First-principles data

## Cu diffusion in the fcc Al matrix, away from grain boundaries
r2SCAN results
remark: this method missed its lab check
energy penalty for substitutional occupancy by Cu relative to its most stable state there: 0.00 eV
energy of the Cu–vacancy complex on Al sites above the most stable Cu configuration there: 0.73 eV